DFT results

- low-density amorphous InGaZnO₄ (5.24 g/cm³), O atom (bonded to 1 Ga and 2 Zn; 2.85 Å from the defect) at interstitial H (charge -1; as a hydroxyl; nearest metals Zn at 2.4 Å, Zn at 2.4 Å, Ga at 2.7 Å, In at 3.0 Å and Zn at 3.4 Å): HSE06 on r2SCAN geometries (remark: such values missed their lab check; a learned potential made the glass; metals trap two of the electrons, and in HSE06 such forms are almost never as stable as charge +1; includes a lasting rearrangement of the glass) electric quadrupole coupling constant C_Q of the O-17 nucleus 5.52 MHz